monoclinic In$_2$ZnAg$_2$S$_5$(010) (space group Cm, no. 8), 6.0 Å film; r2SCAN; surface energy: 0.56 J/m2
trigonal MgGeSb$_2$(11$\bar{2}$0) (space group P3m1, no. 156), 4.4 Å film; PBEsol; surface energy: 0.32 J/m2
tetragonal Ti$_2$HfC$_2$N(110) (space group I4mm, no. 107), 4.4 Å film; optB88-vdW (remark: doubtful: it includes the strain energy of another functional's geometry); surface energy: 1.87 J/m2
tetragonal PdNbHf(100) (space group P4/nmm, no. 129), 8.5 Å film; MACE-MPA-0 (machine-learned potential); surface energy: 2.05 J/m2